Calculated properties

Formula & System & Theory & Shortest O-Ni bond length between adsorbate and surface [Å] \\
\hline
methanol/Ni(100) adsorption system with a clean substrate surface & molecular adsorbate, areal density 1.04 nm⁻² & rev-vdW-DF2 & 2.18 \\